First-principles data

r2SCAN run on amorphous InGaZnO4 (cooled at 3 K/ps), Zn atom (bonded to 5 O and 1 H; to 5 O without the defect; 1.75 Å from the defect) at an O vacancy holding two H (charge 0; as two H on metals; the missing O was bonded to 1 In, 1 Ga and 1 Zn; nearest metals Zn at 2.1 Å, In at 2.1 Å, Zn at 2.7 Å, Ga at 3.0 Å and Ga at 3.1 Å) (remark: such values missed their lab check; a learned potential made the glass) finished: C_Q (e²qQ/h) of ⁶⁷Zn = -16.5 MHz, asymmetry ηQ of the quadrupole coupling tensor = 0.54